| Crystal | Case | Functional | Remark | Core-level O 1s binding energy (from the vacuum level of the adsorbate-free surface, calibrated to one measured line) [eV] | Core-level O 1s binding-energy shift (relative to the substrate's own line) [eV] | Initial-state part of the O 1s shift (relative to the substrate's own line) [eV] | Final-state (screening) part of the O 1s shift (relative to the substrate's own line) [eV] |
|---|---|---|---|---|---|---|---|
| dried a-SiO₂ slab with a free OH coverage of 1.4 nm⁻² and strained Si exposed at the surface | surface O atom (bonded to Si, and to Si of the adsorbate; 0.9 Å below the adsorbate-free surface's top heavy atom) beside reacted SiHMe3 (split into C3H9Si (on O) and H (on Si)), θ = 0.69 nm⁻² | r2SCAN ΔSCF on r2SCAN+rVV10 geometries | its lab check passed, but had no case like this; one small patch, and a learned potential made the glass; the surface is metastable, as it has a lower form; other products may be lower | 537.44 | -0.73 | -0.60 | -0.13 |